F6Pb2Sr (Immm) was studied in PBEsol, where its atomic volume equals 16.7 Å^3/atom.